harmonic transition-state theory on RPBE//rev-vdW-DF2 predicts that Al(CH₃)₃F* dissociation into Al(CH₃)₂F* and CH₃* on Mo(321) has a log10 kb (s⁻¹ per site, unit coverages) at 300 °C of 1.9.
hybrid DFT (HSE06) gives an O-vacancy defect close to the Al₂O₃ (amorphous)/ZnO(112̄0) heterointerface (d = 3.8 Å from interface 1 into ZnO, NN: 4 Zn) (remark: one site in one model; shallow levels aren't counted) a charge state with minimum formation energy at the ZnO VBM of 2 e and a stable charge state at the CBM of ZnO of 0.00 e.
ωB97M-V//r2SCAN+rVV10 predicts that the reaction NH3(g) + CH3* → NH2* + CH4(g) (exchange with a surface group; the molecule's H atom bonds to the surface group's C atom, and the rest of the molecule stays on the surface) at a surface Ga atom on otherwise uncovered (101̄0) surface of GaN (H on an adjacent N, 1.32 nm² surface cell) (remark: not checked against measurements; a higher saddle may lie on the way; the barrier may be largely the molecule's release from another site; the saddle covers only a later part of the step; the saddle covers only part of the step) has a backward barrier from the adsorbed products of 0.76 eV.
PBEsol on r2SCAN geometries gives vacancy-assisted Mo migration in NV₂ (P3̄1m) (substitutional on the V site, paired with a V vacancy, chemical potentials limited by the elemental phases or spontaneous vacancy formation, competing compounds neglected) (remark: the same calculation in r2SCAN missed its lab check; a lower path may be missing; diffusion in real samples may be far faster) an activation energy of diffusion with equilibrium vacancies, V-rich of 5.51 eV and an activation energy of diffusion with equilibrium vacancies, N-rich of 3.82 eV.
hybrid DFT (HSE06) gives an O vacancy in the near-interface region of amorphous Al₂O₃ on (001)-oriented bixbyite In₂O₃ (distance to interface 2 = 0.0 Å, in a-Al₂O₃, nearest neighbors 2 × Al, 2 × In) (remark: one site in one model; one charge is only metastable; the defect moves or rebonds away from this site; includes a wider rearrangement of the stack; not converged with the cell's size; a lower structure may be missing; this method missed its lab check) a +2/0 transition level above the VBM of bixbyite In₂O₃ of 2.69 eV, a transition level below conduction band of bixbyite In2O3 (+2/0) of -0.09 eV, a defect level (+2/0) above EV of a-Al₂O₃ of 2.22 eV and a depth of the (+2/0) defect level below the conduction band edge of amorphous Al₂O₃ of 3.21 eV.
r2SCAN ΔSCF on r2SCAN+rVV10 geometries gives a C atom (in C6H18HfN3; bonded to 3 H and N; C-N 1.44 Å) of the adsorbed product of the step Hf(NMe2)4 → Hf(NMe2)3* + NMe2* on adsorbate-free Ru(0001) (coverage 0.99 × 10¹⁴ cm⁻²) (remark: not checked against measurements; the product may have lower forms; the hole is probably overscreened in this small cell; a charge-transfer final state, so the main line may lie higher) a core-level C 1s binding-energy shift (relative to C bonded to 3 H and N in gaseous Hf(NMe2)4, a mean over 8 such atoms, after adding the adsorbate-free surface's work function) of -0.14 eV and a final-state (screening) part of the C 1s shift (relative to C bonded to 3 H and N in gaseous Hf(NMe2)4, a mean over 8 such atoms, after adding the adsorbate-free surface's work function) of -1.67 eV.
HSE06-D3(BJ)//r2SCAN+rVV10 predicts that the reaction Hf* + 4 Cl* + 2 CH3COOH(g) → Hf vacancy + HfCl2(CH3COO)2(g) + 2 HCl(g) at a top Hf atom (originally bonded to 4 O and 3 Cl) on chlorinated monoclinic HfO2(-111), with 9.2 Cl per nm² (1.31 nm² cell) (remark: r2SCAN+rVV10 missed its lab check on which materials etch; includes the strain of a crowded layer; may include a rearrangement of the surface) has an overall reaction energy per atom removed of 1.79 eV.
r2SCAN with HSE06 band edges predicts that Au on Sc's site in ScAl7N8 (Cm) (an ordered alloy) (remark: spin-orbit coupling matters here, and is left out; less sure for a partly filled d or f shell; the carriers may be the host's own; a charge may not be stable; the host's gap may be too narrow) has a double donor level (2+/+) above Ev of 0.54 eV and a double donor level (2+/+) below Ec of 4.80 eV.